{"formula": "GdTlS2", "sg": "#166", "xc": "DFT-HSE06", "calculated energy gap [eV]": 2.14}
{"formula": "La2STeH2", "sg": "#164", "case": "[1-100] axis strained uniaxially by +1%", "xc": "GW (G0W0@r2SCAN)", "calculated energy gap [eV]": 3.03}
{"formula": "KGaGeO4", "sg": "C2", "xc": "DFT-HSE06", "calculated energy gap [eV]": 4.50}
{"formula": "VSn2PtSe8", "sg": "#156", "case": "[0001] axis strained uniaxially by -1.6%", "xc": "DFT-HSE06", "calculated energy gap [eV]": 0.00}